Calculations on trigonal CsRb$_{2}$Cl$_{3}$ (space group P$\bar{3}$m1) with PBEsol yield a total (electronic + ionic) dielectric constant of 5.6.
Calculations on rhombohedral PbSnSSe (space group R3m) (at 4.5 GPa) with r2SCAN yield a mean atomic volume of 25.1 Å3/atom.
With HSE12s, we obtain for 1T-vanadium(IV) selenide (space group P$\bar{3}$m1) (-2% uniaxial strain along [0001]) a net magnetic moment μ of 0.47 μ_B/atom.
With SevenNet-l3i5 (machine-learned potential), we obtain for monoclinic ZnPb$_{2}$SnTe$_{4}$ (space group P2/m) a formation enthalpy of -0.29 eV atom⁻¹.